Calculated properties

TiO₂ (anatase, 8 f.u.) with W on 1 of the Ti sites and N on 2 of the O sites, single-domain Cm phase, lowest-energy configuration sampled, clamped at its stress-free lattice, 0 K, parent anatase axes ordered a ≤ b by GGA-PBEsol (remark: the same calculation in r2SCAN+rVV10 missed its lab check) -> effective k value along b over ±1 MV/cm 62.8, b-axis induced polarization at E = 1 MV/cm (stiffer bias polarity) 5.05 μC/cm², energy-storage density W at E = 1 MV/cm (E ∥ b, stiffer polarity) 2.45 J/cm³, electric-field-induced polarisation under 1 MV/cm in the more polarisable sense of the b axis 5.90 μC/cm², b-axis energy storage density (ESD) at 1 MV/cm in the softer sense 3.03 J/cm³
4H-SiC(0001̄) with bilayer-height steps and H termination away from the reaction site, reaction C3H8(g) → CH(CH3)2* + H* (dissociative adsorption; CH(CH3)2 goes to the Si atom and H to the C atom) at an atom of a step's edge and the lower terrace's nearest (bare Si and bare C), in-plane supercell area 2.62 nm² by r²SCAN+rVV10 (remark: not checked against measurements) -> energy of adsorption before reaction, with negative values for bound states -0.33 eV, energy of reaction, from isolated reactants to product -2.57 eV
a-Si₃N₄ with 4.3 NH₂/nm² and 4.3 NH/nm², reaction N-[C6H12BO2]* + MoO2Cl2 → N-MoOCl2(O[C6H12BO2])* at a full inhibitor layer of pinacolborane (bound by HBpin + H* → BC6H12O2* + H2; 1.7 per nm²), A = 1.16 nm², P = 10 Pa by transition-state theory on HSE06-D3(BJ)//r²SCAN+rVV10 (remark: not checked against measurements; its edge-sharing tetrahedra may be unusually reactive; one patch of a glass that a learned potential made; the product can fall back, so it assumes a further step that takes 1 s; the slab has a lower form; with estimated vibrations) -> base-10 logarithm of the per-site net rate in s⁻¹ at 250 °C, assuming no competing reactions -8.1, base-10 logarithm of the per-site net rate in s⁻¹ at 400 °C, assuming no competing reactions -9.4, base-10 logarithm of the per-site net rate in s⁻¹ at 550 °C, assuming no competing reactions -10.3
gadolinium-doped zinc blende GaN, 33.3 at.% on the cation sublattice, relaxed lattice parameters and positions (zero stress), one Ga₃₂Gd₁₆N₄₈ SQS, no configurational averaging by r²SCAN+rVV10 (remark: the same calculation in HSE06 missed its lab check; 4f levels left out) -> calculated band gap (counting any defect levels) 2.09 eV
c-indium oxide, ruthenium interstitial, under the most favourable growth conditions for the dopant, Δμ_Ru = 0 eV relative to the elemental phase by r²SCAN with HSE06 band edges (remark: a lower state may be missing; not checked against measurements) -> formation energy E_f of the defect with charge +2 for a Fermi level at the top of the valence band -1.21 eV
W on In's site with added H near the interface of amorphous HfO2 on amorphous In3GaZn2O8, 3.0 Å into the amorphous In3GaZn2O8 from interface 1 by HSE (remark: one site in one model; shallow levels aren't counted; the passivant doesn't stay bonded at the defect) -> thermodynamically stable charge state for all Fermi levels in the gap of amorphous In₃GaZn₂O₈ 4 e
amorphous Si₃₆O₇₅H₆ cell representing SiO₂ with one OH per six silicon atoms, reaction Si-OH + H2 → Si-H + H2O of one molecule with one Si-OH bond, one typical bond, r(Si–O) = 1.61 Å, CN(attacked Si) = 4 O, CN(leaving O) = 1 H + 1 Si, θ at O = 127° relative to the bond by transition-state theory on r²SCAN+rVV10 (remark: not checked against measurements; the glass is a bond-switching model; no tunnelling or back reaction) -> log₁₀ A (pre-exponential factor A in s⁻¹, with zero-point correction, 25 °C) 9.2, log10 of the first-order rate constant in s⁻¹ at 400 °C for a molecule adjacent to the bond -9.7, log10(r/s⁻¹) for the per-bond rate r at 400 °C and an equilibrium gas pressure of 1 bar -11.9, log₁₀ A (pre-exponential factor A in s⁻¹, with zero-point correction, 400 °C) 9.2, log10 of the first-order rate constant in s⁻¹ at 900 °C for a molecule adjacent to the bond -1.8, log10(r/s⁻¹) for the per-bond rate r at 900 °C and an equilibrium gas pressure of 1 bar -4.0
low-density a-InGaZnO₄ (ρ = 5.24 g/cm³), O vacancy holding one H (charge 0; as H on metal; the missing O was bonded to 2 In and 1 Zn; nearest metals In at 1.8 Å, In at 1.9 Å, Zn at 2.2 Å, Zn at 2.5 Å and In at 3.5 Å) by HSE (remark: not checked against measurements; a learned potential made the glass) -> energy relative to the average of the states with one more and one fewer electron (positive means this form is never stable) 1.22 eV
gas-phase reaction TaEt2 → TaEt + Et by ωB97M-V//PBE0-D3(BJ) in PySCF -> bond dissociation enthalpy at 298 K 290.0 kJ/mol
bare Mo(110) surface, ordered monolayer of the thiol C6H5F9S (R-SH → RS* + ½ H2, R = 1H,1H,2H,2H-perfluorohexyl) by optB88-vdW on rev-vdW-DF2 geometries (remark: not checked against measurements; a small difference, which magnifies errors) -> grafting energy per additional molecule between grafting densities of 2.38 and 2.86 nm⁻² (negative = favourable) -3.3 eV, grafting energy per additional molecule between grafting densities of 2.86 and 3.58 nm⁻² (negative = favourable) -2.6 eV
a-SiO₂ on a-InGaZnO₄, In atom (bonded to 4 O at 2.03 to 2.49 Å and 1 N at 2.09 Å; bonded to the added N; at the interface) at an O vacancy with added N (charge -1; 0.9 Å into the amorphous InGaZnO4 from the interface) in a stack by r²SCAN ΔSCF on HSE06 geometries (remark: atoms' shifts narrowly missed their lab check; one small model of the interface) -> EB − ⟨EB⟩ for In 3d (average taken inside the amorphous InGaZnO₄ without the defect) -0.83 eV
reaction Mo(NH2)Cp2* → MoCp2(NH)* + H* on Mo/N-terminated β-Mo2N(001) by harmonic transition-state theory on rev-vdW-DF2 (remark: this method missed its lab check on barriers) -> log10(k1/s⁻¹), forward step, T = 200 °C 2.9, log10(k1/s⁻¹), forward step, T = 300 °C 4.7, log10(k1/s⁻¹), forward step, T = 400 °C 6.0
Si(100)-(2×1):H (one H per dimer atom), reaction Si-H* + AlMe2(OiPr) → Si-Me* + AlHMe(OiPr) (ligand's swap with surface hydrogen), A_cell = 1.18 nm² by HSE06-D3(BJ)//r²SCAN+rVV10 with a CCSD(T) cluster correction (remark: not checked against measurements) -> E_act (adsorbed reactants → TS) 1.19 eV, transition state energy ETS referenced to the non-interacting reactants 0.58 eV, activation barrier for the reverse reaction, starting from the adsorbed products 0.99 eV, overall Ea (max. rise from any state to a later state, incl. desorption) 1.19 eV
monoclinic zirconia, zirconium-site magnesium, q = -2, n_def = 1 × 10²⁰ cm⁻³, no scattering by free carriers by PBEsol (partly with r²SCAN force constants) + T-matrix and Boltzmann transport (remark: the same calculation in r2SCAN missed its lab check on dopants that give free carriers; the defect's scattering is probably a little low; the host's anharmonic force constants fit less well than usual) -> average rate of phonon scattering by defects at 1.5 THz 4.4 ns⁻¹, average rate of phonon scattering by defects at 2 THz 15 ns⁻¹, average rate of phonon scattering by defects at 3 THz 69 ns⁻¹, average rate of phonon scattering by defects at 4 THz 76 ns⁻¹, average rate of phonon scattering by defects at 6 THz 97 ns⁻¹, average rate of phonon scattering by defects at 8 THz 95 ns⁻¹
corundum (alumina), aluminum-site bismuth, zero net charge by r²SCAN -> on-site force constant of Bi along the softest direction 18.2 eV/Å², intermediate principal value of the onsite force-constant tensor Φii of the bismuth atom 31.9 eV/Å², largest eigenvalue of the on-site force-constant matrix of Bi 31.9 eV/Å²
clean Al(111) surface, C atom (bonded to 3 H and C) of intact adsorbed acetic acid, coverage 0.91 × 10¹⁴ cm⁻² by r²SCAN ΔSCF on r²SCAN+rVV10 geometries (remark: its lab check passed, but had no case like this) -> EB(C 1s) (EF = 0, calibrated to one experimental line) 285.11 eV